Simulation summary

r²SCAN+rVV10 predicts that wurtzite GaN with Sc on 33.3% of the cation sites ((0001) film at -2% biaxial strain, one quasi-random Ga32Sc16N48 cell) has a mean in-plane Born effective charge of Ga (plane normal to c) of 2.68 e, a mean Born effective charge of gallium parallel to the c axis of 2.80 e, a mean in-plane Born effective charge of Sc (plane normal to c) of 3.07 e, a mean Born effective charge of scandium parallel to the c axis of 3.21 e, a mean in-plane Born effective charge of N (plane normal to c) of -2.81 e and a mean Born effective charge of nitrogen parallel to the c axis of -2.94 e.